Simulation summary

| Crystal | Space group | Method | Cell volume per atom [A^3/atom] |
|---|---|---|---|
| Ru₄SiV₃ | P4/mmm | r²SCAN | 13.1 |